Crystal, Symmetry, System, Functional, Remark, Result
P-4m2 Si₃Ge with 1.9×10²⁰ Bi atoms/cm³ occupying 1.56% of the Ge positions, -, "neutral dopants arranged periodically in an ordered alloy, fixed undoped r2SCAN cell, without spin-orbit interaction", TASK on r²SCAN geometries, the same calculation in HSE06 missed its lab check, "m_opt,∥c (undoped host, RBA, matched electron concentration) 0.290 mₑ; rigid-band optical mass m*_opt perpendicular to c of the undoped crystal at matched electron density 0.611 mₑ"
HCOOH on chd-precovered Ru(0001) (1.3 chd/nm²), -, "1.59 nm² cell, chd: 1,3-cyclohexadiene", RPBE//rev-vdW-DF2, the same calculation in rev-vdW-DF2 missed its lab check on clean surfaces; the search may have missed a lower arrangement of the layer, chemisorption or physisorption energy (negative if bound) -0.01 eV
clean monoclinic HfO₂(-111) surface, -, "surface Hf atom (bonded to 6 O, and to O of the adsorbate; 1.1 Å below the adsorbate-free surface's top heavy atom) beside reacted SOCl2 (split into ClOS (on Hf and O) and Cl (on Hf)), coverage 0.76 × 10¹⁴ cm⁻²", HSE06 ΔSCF on r²SCAN+rVV10 geometries, "its lab check passed, but had no case like this; its calibration, in a metal, may not carry over; other products may be lower; less sure for a transition metal in a compound", "Hf 4f7/2 binding energy (referenced to the vacuum level of the adsorbate-free surface, calibrated to one measured line) 21.80 eV"
wurtzite GaN, P63mc, "F on N's site next to Fe on Ga's site, charge +1, spin 2, about Cs symmetry, nucleus: Ga with 4 N at 1.92 to 1.96 Å, 3.21 Å from the atom with the most spin, mean of 2 alike", PBEsol on HSE06 geometries, -, ⁶⁹Ga quadrupole coupling constant 5.16 MHz; Voronoi spin population of the atom 0.012 electrons
one Ir atom filling a single Zr vacancy 4.3 Å beneath the Si-terminated (021) facet of ZrSi₂, -, lattice constants c < a < b, rev-vdW-DF2, this method missed its lab check on pure metals, reaction energy ΔE for host + Ir(s) → Ir-substituted host + Zr(s) 2.95 eV; segregation energy E_seg with respect to the same type of site at a depth of 4.6 Å (negative if this site is favoured) 0.11 eV
hydroxylated (0001) surface of α-Al₂O₃ with a bridging OH density of 15.3 nm⁻², -, "C atom (in C3H7AlO; bonded to 3 H and C; one of 2 alike) of the adsorbed product of the step O-H* + O-AlMe(OiPr)* → (O)2Al(OiPr)* + CH4 (earlier: AlMe2(OiPr) monomer binds at O-H and loses Me as CH4), coverage 0.73 × 10¹⁴ cm⁻²", HSE06 ΔSCF on r²SCAN+rVV10 geometries, not checked against measurements; the product may have lower forms, ΔEB(C 1s) vs. C bonded to 3 H and C in AlMe2(OiPr)(g) -1.66 eV
GaF₃(01-12) with one added GaF₃ unit, -, "reaction Ga* + 3 F* + 2 Si(CH3)3(OCH3)(g) → GaF(OCH3)2(g) + 2 SiF(CH3)3(g) at the added Ga atom (originally bonded to 6 F), 2.01 nm² supercell", rev-vdW-DF2//r²SCAN+rVV10, r2SCAN+rVV10 missed its lab check on which materials etch, net reaction energy per atom removed 1.57 eV
isolated Ti adatom on graphene under 1.5% biaxial tensile strain, -, -, r²SCAN+rVV10, -, closest C separation at the energetically most favourable adsorption site 2.35 Å; height above the topmost atom of the clean surface at the most stable adsorption site 1.83 Å; net Bader charge at the lowest-energy adsorption site 0.91 e; absolute Hirshfeld spin moment of the adatom at its most stable site 2.53 μ_B